Calculated properties

* a 4-atom Fe cluster on β-Si3N4(10-10) with 4.5 NH2 and 4.5 NH per nm², lowest form found, unreacted with the surface: r2SCAN+rVV10 (remark: this method missed its lab check; an atom lies within the surface; rests on an intact structure that is metastable against reacting with the surface) formation energy per atom relative to the bulk metal 2.34 eV, E$_b$ = (E$_{slab}$ + n E$_{atom}$ − E$_{cluster}$/slab)/n 2.55 eV, splitting energy into 2-atom + 2-atom adsorbed clusters 3.23 eV